Computed values

r²SCAN-D4//ωB97X-D3(BJ) gives gaseous RuO(OOH)F3 a spin-state energy of the triplet with respect to the singlet of 71.7 kJ/mol.
PW6B95-D3(BJ)//ωB97X-D3(BJ) gives gaseous Ni(SiClF2)(tmeda)Cl (tmeda: tetramethylethylenediamine) a spin-state energy of the triplet with respect to the singlet of 6.4 kJ/mol.